DFT results

HSE06 predicts that Rb2NaAsCl6 (Fm-3m) has a calculated smallest direct gap of 4.155 eV and a median energy of the optical transitions of 9.370 eV.